Relaxed structures from a DFT study of the aqueous cleavage of the Al-N bond of [Al(OH)3-NH2]⁻ (a cluster model of AlN in an alkali) by HF2⁻; 3 further explicit waters

They can include metastable forms and fragments. Learned potentials proposed many of the starting structures.

The reactants' complex (1 Al, 2 F, 12 H, 1 N and 6 O atoms, charge -2, singlet), relaxed in B3LYP-D4 in a continuum of water:
22
pbc="F F F"
O -1.165 0.385 -2.248
Al 0.102 0.235 -0.99
O 1.03 1.687 -0.465
O -1.207 0.615 0.431
N 1.445 -0.132 -2.537
F -0.383 0.272 2.853
F -3.012 -1.097 0.519
O 1.86 1.436 2.145
O -1.166 -2.15 2.094
O 0.543 -1.366 -0.331
H -2.052 0.583 -1.923
H 1.628 1.56 1.192
H -0.855 0.56 1.37
H 1.502 0.629 -3.219
H 2.398 -0.302 -2.207
H -1.916 -1.853 1.514
H 1.804 1.92 -0.993
H 1.05 0.986 2.502
H -1.988 -0.052 0.426
H -0.834 -1.297 2.473
H 0.046 -1.652 0.453
H 1.169 -0.967 -3.061
